Crystal  Symmetry  Theory  Result
Fe₃Cd₂Si  R-3m, no. 166  r²SCAN+SOC  net magnetic moment μ 1.25 Bohr magnetons per atom
Cs₃F₂Br  P-3m1, no. 164  PBEsol  atomic volume 31.8 Å³ per atom
PbSn₂Si  C2, no. 5  r2SCAN  Debye temperature (elastic) 215.0 K
ordered Mg₀.₂₅Cd₀.₂₅Zn₀.₅S  I-42m, no. 121  r2SCAN  electron effective mass m* 0.21 m_0